Task: estimate the r2SCAN+D3(BJ) result for xenon dichloride (XeCl2) [I4/mmm].
Answer: enthalpy of formation -0.08 eV atom⁻¹

Q: What does r2SCAN+D3(BJ) give for TiNb3S8 [R3m]?
A: The enthalpy of formation is -1.31 eV atom⁻¹.